First-principles data

Formula	System	Functional	Remark	ΔE for removal of neutral SiF₃ to infinity (all atoms frozen) [eV]
(100) face of silicon, 2×1 reconstructed and covered with one hydrogen per dimer atom, after gaining 3.4 HF units per square nanometer	recoil ejection of SiF3 from the surface, SiF₃ recoiling as a unit along the outward normal, bound to the surface by 1 Si–Si bond, its Si initially 1.08 Å below the uppermost atom, 1.18 nm² supercell at 0 K	RPBE on r²SCAN geometries	the same calculation in r2SCAN missed its lab check on differences between elements' cohesive energies	2.79